{"compound": "CaCu₂Ag₂", "space_group": "I4/mmm", "method": "PBEsol", "average DOS within approximately ±0.2 eV of the Fermi level [states/eV per atom]": 0.393, "G_Hill [GPa]": 21.08, "Hill-averaged Young's modulus [GPa]": 58.21, "elastic constant C11 [GPa]": 90.47, "elastic constant C12 [GPa]": 69.12, "elastic constant C13 [GPa]": 76.02}
{"compound": "Ca3CdO4", "space_group": "Pmmm", "system": "-1% biaxial strain in the (001) plane", "method": "HSE06", "calculated lowest direct band-gap energy E_dir [eV]": 4.283}
{"compound": "ZnAl₂GeN₄", "space_group": "I-42m", "method": "r2SCAN", "lowest optical-branch frequency at the BZ center (negative for an imaginary mode) [cm^-1]": 193.8, "average electronic part of the relative permittivity": 4.854, "isotropically averaged refractive index n(λ → ∞)": 2.203, "optical birefringence (extraordinary minus ordinary)": -0.002}
{"compound": "NaVI₃", "space_group": "P6₃/mmc", "method": "r2SCAN", "remark": "not the ground state", "heat of formation [eV atom⁻¹]": -1.08}
{"compound": "Zn₂SeCl₂", "space_group": "P-3m1", "method": "HSE06+D3", "theoretical density [g/cc]": 4.470, "average nearest-neighbor distance [angstrom]": 2.520, "unit-cell edge length a [angstrom]": 3.660, "c-axis lattice parameter [angstrom]": 8.988, "average distance from the Se site to its 6 nearest neighbors [angstrom]": 2.627}
{"compound": "CdPb₃Se₂STe", "space_group": "Cm", "method": "PET-OMAD-S (machine-learned potential)", "remark": "without LO-TO splitting", "highest Γ-point phonon frequency [cm^-1]": 271}
{"compound": "In₂Al₄AsP₃Sb₂", "space_group": "C2", "method": "PBEsol", "compression modulus [GPa]": 66}
{"compound": "As₂Sb₂SeSTe₄", "space_group": "P2/m", "method": "HSE06+D3(BJ)", "heat of formation [eV atom⁻¹]": -0.12}
{"compound": "Cs₂HfBr₄I₂", "space_group": "I4/mmm", "method": "PBEsol", "hole effective mass mh* harmonically averaged over directions [m₀]": 0.953, "G_Hill [GPa]": 6.00, "Hill-averaged Young's modulus [GPa]": 15.16, "ω_max(Γ) of the simulation cell [cm^-1]": 194.3, "Poisson's ratio (Voigt–Reuss–Hill average)": 0.263, "longitudinal sound velocity vl (polycrystalline) [km/s]": 1.937}
{"compound": "Al₂CTe", "space_group": "P-4m2", "method": "LDA", "heat of formation [eV atom⁻¹]": -0.05}
{"compound": "HfV₂N₃", "space_group": "P-6m2", "method": "MS2", "volume [Å3/atom]": 9.5}
{"compound": "Cu₂AlGaS₂Se₂", "space_group": "C2", "method": "r2SCAN", "volume [Å3/atom]": 20.0}